First-principles data

compound	functional	remark	Al–S bond length to the nearest neighbor (q = +1) [Å]	Bader (QTAIM) charge of the Al atom, q = +1 [e]	Al–S bond length to the nearest neighbor (q = 0) [Å]	Bader (QTAIM) charge of the Al atom, q = 0 [e]	Al–S bond length to the nearest neighbor (q = -1) [Å]	Bader (QTAIM) charge of the Al atom, q = -1 [e]
Al on Mo's site in free-standing monolayer 2H-MoS2	HSE	such sites, shapes and spins missed their lab check	2.38	2.35	2.40	2.36	2.38	2.37